β-Si3N4, Au dopant on a Si site (Au_Si), charge -3, Au relaxed off the site | PBEsol | distance from Au to N (the nearest N among the neighbors of Au and of its starting site) 2.01 Å | stretching force constant between Au and N (the nearest N among the neighbors of Au and of its starting site) 14.8 eV/Å² | distance from Au to N (the 2nd nearest N among the neighbors of Au and of its starting site) 2.05 Å | stretching force constant between Au and N (the 2nd nearest N among the neighbors of Au and of its starting site) 13.5 eV/Å² | distance from Au to N (the 3rd nearest N among the neighbors of Au and of its starting site) 2.23 Å | stretching force constant between Au and N (the 3rd nearest N among the neighbors of Au and of its starting site) 5.4 eV/Å²